| Crystal | Symmetry | Method | Result |
|---|---|---|---|
| ScRhCuAl | F-43m | PBEsol | mean atomic volume 14.6 Å³/atom |
| AlSe | Pnnm | r²SCAN+D4 | lowest q = 0 optical phonon frequency ν_opt (minus sign if imaginary) 56.55 1/cm; mean clamped-ion dielectric constant 6.061; mean long-wavelength refractive index 2.462 |
| Ba2AuBi | Fm-3m | PET-OMAD-S (machine-learned potential) | E_f -0.82 eV atom⁻¹ |
| RbLiH2I4 | I222 | LDA | E_f -0.98 eV atom⁻¹ |